Computed values

hybrid DFT (HSE06) gives Cr on the Si site in Si2CN4 (silicon carbodiimide nitride) in Aea2 (remark: less sure for a partly filled d or f shell; the carriers may be the host's own; a charge may not be stable; the host's gap may be too narrow; this method missed its lab check) a (−2/−1) thermodynamic transition level above the valence band edge of 4.25 eV and a (−2/−1) thermodynamic transition level below the conduction band edge of 1.53 eV. hybrid DFT (HSE06) gives a pair made of Be on the Ga site and Sn on the Ga site in beta-gallium sesquioxide (in its lowest form at each charge) (remark: not checked against measurements) a (0/+1) thermodynamic transition level above the valence band edge of 0.83 eV, a pressure coefficient of ε(+1/0) − EV of -6 meV/GPa and a linear pressure coefficient of E_CBM − ε(+1/0) of 52 meV/GPa. DD-RSH-CAM predicts that Mo on the Al site in ordered Ga0.875Al0.125As in F-43m (an ordered alloy) (remark: spin-orbit coupling matters here, and is left out; less sure for a partly filled d or f shell) has a (0/+1) thermodynamic transition level above the valence band edge of 0.95 eV, a (0/+1) thermodynamic transition level below the conduction band edge of 0.76 eV, a (−1/0) thermodynamic transition level above the valence band edge of 1.33 eV and a (−1/0) thermodynamic transition level below the conduction band edge of 0.38 eV. DD-RSH-CAM predicts that an Ag interstitial in antimonselite (diantimony triselenide) (remark: a lower state may be missing; less sure for a partly filled d or f shell; a charge may not be stable; this method missed its lab check) has a (+1/+3) thermodynamic transition level above the valence band edge of 0.25 eV and a (+1/+3) thermodynamic transition level below the conduction band edge of 1.12 eV. DFT (r2SCAN) predicts that a pair made of La on the Al site and Y on the Al site in alpha-aluminum(III) oxide in R-3c (in its lowest form at each charge) (remark: one charge would lose its carrier to a band; not checked against measurements) has a (+1/+2) thermodynamic transition level above the valence band edge of -0.13 eV, a pressure coefficient of ε(+2/+1) − EV of -4 meV/GPa and a linear pressure coefficient of E_CBM − ε(+2/+1) of 53 meV/GPa. hybrid DFT (HSE06) gives Ni on the Al site in zincblende aluminium arsenide in F-43m (in its lowest form at each charge) (remark: not checked against measurements) a (−2/−1) thermodynamic transition level above the valence band edge of 1.94 eV, a pressure coefficient of ε(-1/-2) − EV of 2 meV/GPa and a linear pressure coefficient of E_CBM − ε(-1/-2) of -24 meV/GPa. hybrid DFT (HSE06) predicts that Ru on the Cd site in zincblende cadmium(II) telluride (remark: spin-orbit coupling matters here, and is left out; less sure for a partly filled d or f shell) has a (0/+1) thermodynamic transition level above the valence band edge of 0.48 eV, a (0/+1) thermodynamic transition level below the conduction band edge of 1.10 eV, a (−1/0) thermodynamic transition level above the valence band edge of 0.99 eV and a (−1/0) thermodynamic transition level below the conduction band edge of 0.59 eV. HISS predicts that a pair made of a Ga substitutional and a Sn substitutional in c-elemental silicon (net spin 1 μB at charge 0 and 0 μB at charge -1) (remark: the pair isn't bound at some charges; this method missed its lab check) has a (−1/0) thermodynamic transition level above the valence band edge of 0.32 eV and a (−1/0) thermodynamic transition level below the conduction band edge of 1.10 eV. DFT (r2SCAN) gives a pair made of Al on the Zr site and a H interstitial in ordered Hf0.5Zr0.5O2 in Pc (net spin 1 μB at charge +1 and 0 μB at charge 0) (remark: the same atoms are lower as another defect; one charge would lose its carrier to a band; the host itself traps this carrier about as well; this method missed its lab check) a (0/+1) thermodynamic transition level above the valence band edge of -0.14 eV and a (0/+1) thermodynamic transition level below the conduction band edge of 4.61 eV. hybrid DFT (HSE06) gives interstitial N in ZrSiO4 in I41/amd (remark: a lower state may be missing; the host's gap may be too narrow; this method missed its lab check) a (−1/0) thermodynamic transition level above the valence band edge of 2.97 eV and a (−1/0) thermodynamic transition level below the conduction band edge of 3.49 eV. hybrid DFT (HSE06) predicts that a Pd interstitial in trigonal tellurium in P3121 (remark: an unsure finite-size correction; a lower state may be missing; spin-orbit coupling matters here, and is left out; less sure for a partly filled d or f shell; a charge may not be stable; this method missed its lab check) has a (0/+2) thermodynamic transition level above the valence band edge of 0.04 eV and a (0/+2) thermodynamic transition level below the conduction band edge of 0.58 eV. DD-r2SCAN gives Fe on the Y site in bixbyite yttrium sesquioxide (in its lowest form at each charge) (remark: not checked against measurements) a (−1/0) thermodynamic transition level above the valence band edge of 4.22 eV, a pressure coefficient of ε(0/-1) − EV of 47 meV/GPa and a linear pressure coefficient of E_CBM − ε(0/-1) of -18 meV/GPa.